DFT results

HSE06 hybrid DFT run on SiO2 on Si0.75Ge0.25(110) strained to Si, Si dangling bond (backed by three Si, a centre of the Pb family) near the interface, 0.7 Å into the Si0.75Ge0.25 from interface 2, total charge 0, reaction: Si• + H2O → Si-OH + H (remark: one path at one site in one model; the bonds that change differ from those named; the released atom ends up bonded, not free; the products have a lower arrangement; not checked against measurements) finished: energy of the final state with respect to the neutral dangling bond plus free H2O = 0.70 eV